Simulation summary

amorphous phase of SiO2, reaction Si-O + H2 → Si-H + H-O of one molecule with one Si-O bond, one 1.62 Å bond taken as typical, in a 139° Si–O–Si linkage with 4 O on the attacked Si and 2 Si on the leaving-group O, once the product has formed by r2SCAN+rVV10 (remark: a learned potential made the glass) -> distance from the attacked Si to the leaving O 3.11 Å, distance from the attacked Si to the molecule's attacking H 1.45 Å, distance from the molecule's attacking H to the transferred H 2.33 Å, distance from the leaving O to the transferred H 0.97 Å
Si(111), with one H on each top Si atom, etch step (*Si)3SiH + H2O(g) → (*Si)2SiH(OH) + *SiH (H2O breaking the Si-Si back bond), 1.15 nm² cell by r2SCAN+rVV10 -> zero-point correction to the activation barrier (from the adsorbed state) -0.08 eV, zero-point correction to the transition-state energy (relative to the separated reactants) -0.05 eV, zero-point correction to the adsorption energy before reaction 0.03 eV, zero-point correction to the reaction energy (from the separated reactants to the product) 0.02 eV
an isolated pair of neutral Ir and Tl atoms, lowest electronic state found, classical scattering by the repulsive part of the potential, by centre-of-mass energy by scalar-relativistic ωB97M-V (remark: not checked against measurements) -> momentum-transfer cross section (at 100 eV) 5.96 Å², momentum-transfer cross section (at 300 eV) 3.96 Å², momentum-transfer cross section (at 1000 eV) 2.34 Å², momentum-transfer cross section (at 3000 eV) 1.36 Å²
electron-impact dissociative attachment of PtF6 gas forming PtF5 and F⁻ by r2SCAN-D4//ωB97X-D3(BJ) (remark: not checked against measurements) -> thermochemical threshold energy at 0 K -0.47 eV
amorphous phase of Al2O3, reaction Al-O + H2 → Al-H + H-O of one molecule with one Al-O bond, breaking one 1.83 Å bond picked so that both TS and product lie low in energy, where the target Al has 5 bonds to O and the outgoing O has 3 to Al, the breaking one meeting the others at 118° and 148° by PBE0-D3(BJ) on r2SCAN+rVV10 geometries (remark: the same calculation in r2SCAN+rVV10 missed its lab check on reaction energies; a learned potential made the glass; other bonds change too; the search is unsure in glasses with a metal; includes a lasting rearrangement of the glass) -> reaction energy (from the free gas and the empty glass, negative if favourable) 0.26 eV
low-density a-InGaZnO4 model with ρ = 5.24 g·cm⁻³, O atom (bonded to 2 In and 1 Ga; 3.70 Å from the defect) at interstitial H (charge -1; as a hydroxyl; nearest metals Zn at 2.3 Å, Zn at 2.6 Å, In at 2.9 Å, In at 3.0 Å and In at 3.3 Å) by r²SCAN (remark: such values missed their lab check; a learned potential made the glass; metals trap two of the electrons, and in HSE06 such forms are almost never as stable as charge +1) -> quadrupole coupling C_Q of ¹⁷O 4.62 MHz, field-gradient asymmetry η 0.87
amorphous ternary oxide containing indium and zinc in a mole ratio of 1 to 3, O atom (bonded to 1 In and 3 Zn at 1.93 to 2.26 Å), undefected host, quenched structure no. 1 by r²SCAN (remark: such values missed their lab check; a learned potential made the glass) -> quadrupole coupling C_Q of ¹⁷O 3.15 MHz, field-gradient asymmetry η 0.62
wurtzite-type GaN with beryllium substituted on 25% and silicon on 25% of the cation sites, σ = 0, single SQS configuration, Ga24Be12Si12N48 by r²SCAN (remark: not checked against measurements) -> longitudinal sound speed along c at open circuit 9.31 km/s
reaction [PdCl3(H2O)]⁻ + Cl⁻ ⇌ [PdCl4]²⁻ + H2O in aqueous solution by ωB97M-V/SMD//B3LYP-D4 with 12 explicit outer waters plus a DLPNO-CCSD(T) correction found without them (remark: the same calculation in ωB97M-V/SMD missed its lab check; the method's mean absolute error on like measurements is 2.3 log units) -> log10 of the binding constant at 25 °C -2.9
the reaction CH* → C* + H* on Ru(10-11) by r2SCAN+rVV10//rev-vdW-DF2 (remark: not checked against measurements) -> reaction energy (each species adsorbed separately) -0.23 eV
gaseous WO(NH2)⁻, triplet, anion of: amidooxotungsten by r2SCAN-D4//ωB97X-D3(BJ) (remark: the singlet is spin-contaminated, so the true gap is probably about twice this; a ground state's spin is unsure) -> electronic energy of the singlet relative to the triplet -0.02 eV
Ni(110)/w-AlN(0001)/Ni(110) capacitor in short circuit, 8 cation layers thick, fcc Ni strained to match the film, abrupt interfaces, single domain by r2SCAN+rVV10 (remark: not checked against measurements) -> out-of-plane polarization in the film's middle as a share of the bulk's 99 %